DFT results

- elementary step HCOOH* ⟶ CHOH* + O* on a Ru(0001) surface precovered with 4-isopropyltoluene at 0.6 nm⁻², 1.59 nm² cell, cymene: p-cymene: harmonic transition-state theory on optB88-vdW//rev-vdW-DF2 (remark: the same calculation in rev-vdW-DF2 missed its lab check on clean surfaces' barriers; any barrier to entering the layer is left out) log10 of the reactive sticking coefficient at 300 °C, neglecting site blocking by the layer -2.1
- dissociation step *CH3OH → *CH3 + *OH on Cl/Mo(321) with 7.2 Cl atoms per nm² already on the surface, periodic surface cell of 1.11 square nanometres: harmonic transition-state theory on RPBE//rev-vdW-DF2 (remark: any barrier to entering the layer is left out) log10 of the reactive sticking coefficient at 300 °C, neglecting site blocking by the layer -9.9
- the reaction cyclo[CH2CHCHCH2CHCHCHCH]* → cyclo[CCH2CHCHCHCHCH2CH]* + H* on Al/Cu-terminated θ-CuAl2(101): harmonic transition-state theory on rev-vdW-DF2 (remark: this method missed its lab check on barriers) log10 γ at 300 °C, γ = reaction probability per gas-surface collision -4.8
- the reaction SiH3N(CH3)2* → N(CH3)2* + SiH3* on Si-terminated tetragonal WSi2(112) precovered with 14.5 F per nm², 1.24 nm² cell: harmonic transition-state theory on rev-vdW-DF2 (remark: this method missed its lab check on clean surfaces' barriers; the layer has a lower arrangement that the search missed; the barrier may be too high, as the path starts above the reactants' lowest state; the surface itself rearranges; the layer rearranges into a higher form than its reference, and a lower one may exist; may include a further rebuilding of the surface; may be too fast, as any rise to the separated fragments isn't counted) log10 of the reactive sticking coefficient at 300 °C, neglecting site blocking by the layer -23.4
- O3(ads) → O2(ads) + O(ads) on Rh(211) at an O precoverage of 7.5 nm⁻², periodic surface cell of 1.07 square nanometres: harmonic transition-state theory on rev-vdW-DF2 (remark: this method missed its lab check on clean surfaces' barriers; the layer rearranges into a higher form than its reference, and a lower one may exist; any barrier to entering the layer is left out; no saddle, as the path falls straight to the products) log10 of the reactive sticking coefficient at 300 °C, neglecting site blocking by the layer 0.0
- the reaction Ir(CH2CHCH2)(CO)3* → Ir(CH2CHCH)(CO)3* + H* on Ir(111) precovered with 5.6 NH per nm², 1.61 nm² cell: harmonic transition-state theory on optB88-vdW//rev-vdW-DF2 (remark: the same calculation in rev-vdW-DF2 missed its lab check on clean surfaces' barriers; the layer has a lower arrangement that the search missed; the barrier may be far too high, as the path may not begin at the reactant's lowest pose; the layer rearranges into a higher form than its reference, and a lower one may exist; the search may have missed a lower arrangement of the layer; may be too fast, as any rise to the separated fragments isn't counted) log10 of the reactive sticking coefficient at 300 °C, neglecting site blocking by the layer 0.0
- the reaction Ni(dmap)2* → Ni(CH3N(CH3)CH2C(CH3)O)(dmap)* + H* on Ni/Si-terminated NiSi(111) precovered with 3.9 CH3 per nm², 1.54 nm² cell, dmap: 1-dimethylamino-2-propoxide: harmonic transition-state theory on RPBE//rev-vdW-DF2 (remark: the barrier may be far too high, as the path may not begin at the reactant's lowest pose; the layer rearranges into a higher form than its reference, and a lower one may exist; may be too fast, as any rise to the separated fragments isn't counted) log10 of the reactive sticking coefficient at 300 °C, neglecting site blocking by the layer -29.6